Within HSE06, AuSrBa$_2$ in P4/mmm is found to have a theoretical band gap of 0.0 eV.

Within r²SCAN, ZnLiRbSe$_2$ in I-4m2 is found to have a formation energy of -1.3 eV/atom.

AlFeMn$_2$ in F-43m was studied in HSE06, where its density of states within about 0.2 eV of the Fermi level equals 0.389 states/eV per atom, its spin polarisation near the Fermi level equals -41.05 %, its elastic constant C11 equals -25.60 GPa, its elastic constant C12 equals 104.9 GPa, its elastic constant C44 equals 92.38 GPa and its largest spin moment on one atom equals 4.279 μB.

AlZnAsS in R3m was studied in SCAN, where its hole mass (harmonic mean over directions) equals 0.299 m_e.